PBEsol on r2SCAN+rVV10 geometries predicts that an isolated slab with 8 metal-atom layers built from bulk P21/c ZrO2 in the (011) orientation (1 O adsorbed as peroxide per 38 Å² cell on each surface) (remark: not checked against measurements) has a surface energy σ (mean of both faces, relative to the crystal and free O2 at 0 K) of 1.5 J/m², a relative energy ΔE taking the bulk m-phase (P21/c) and isolated O2 at 0 K as zero of 440.9 meV per cation, an energy of the peroxide-bearing film minus that of the bare film and the O2 consumed, per added O of -0.001 eV and an absolute vacuum-level difference between the two surfaces of 0.01 eV.